First-principles data

tetragonal Ti₂Bi in I4/mmm, No. 139 by r2SCAN meta-GGA => C_abs/V of a small sphere in water (400–700 nm) 12 μm²/μm³, C_abs/V of a small sphere in water (700–1350 nm) 3.7 μm²/μm³